Computed values

low-cristobalite SiO2(101) (single-silanol coverage: 4.9 nm⁻²), band of the O-H stretch of weakly hydrogen-bonded OH bonded to Si (the lower in wavenumber of 2 such; one mode per cell) at the reacting site before the step O-H* + Si(nPr)Cl3 → O-Si(nPr)Cl2* + HCl, cell area 1.6 nm² by GGA-PBEsol (remark: such values missed their lab check in r2SCAN+rVV10) -> harmonic wavenumber 3493 cm^-1
monoclinic hafnium oxide, Si incorporated on the Hf sublattice complexed with W incorporated on the Hf sublattice, charge 0, C1 symmetry, local vibrational mode: the highest of 2, mainly a stretch of O-Si by RPBE at r2SCAN's lattice (remark: its lab check passed, but had no case like this) -> harmonic wavenumber 906 cm^-1